Simulation summary

According to harmonic transition-state theory on optB88-vdW//rev-vdW-DF2, H elimination from cyclo[CH2CHCHCHCHCH]* to give C6H6* and H* on the (321) facet of Mo (remark: the same calculation in rev-vdW-DF2 missed its lab check on barriers) has a log10 of the forward rate constant in s⁻¹ (200 °C) of 11.5, a log10 of the forward rate constant in s⁻¹ (300 °C) of 11.8, a log10 of the forward rate constant in s⁻¹ (400 °C) of 12.1 and a log10 of the backward rate constant in s⁻¹ (300 °C, per site at unit coverages) of 4.4.